First-principles data

harmonic transition-state theory on rev-vdW-DF2 run on dissociation of SiCl2OC(CH3)(CHC(CH3)(O))* into SiClOC(CH3)(CHC(CH3)(O))* and Cl* on Si-terminated RhSi(011) (MnP structure, b < a < c setting) (remark: this method missed its lab check on barriers) finished: log₁₀ of the forward rate constant k_f (s⁻¹) at 200 °C = 10.8, log₁₀ of the forward rate constant k_f (s⁻¹) at 300 °C = 11.2, log₁₀ of the forward rate constant k_f (s⁻¹) at 400 °C = 11.4, log10 of the reverse rate coefficient in s⁻¹ per surface site at 300 °C, for unit coverages of the reacting species = 5.5
r²SCAN+rVV10//rev-vdW-DF2 run on MoOCl4* → MoOCl3* + Cl* on Mo(110) already carrying 10.7 × 10¹⁴ NH/cm², 1.12 nm² cell (remark: the same calculation in rev-vdW-DF2 missed its lab check on clean surfaces' barriers; the layer rearranges into a higher form than its reference, and a lower one may exist; the clean surface's value is doubtful) finished: TS energy shift, covered minus clean surface, gas-referenced = 3.20 eV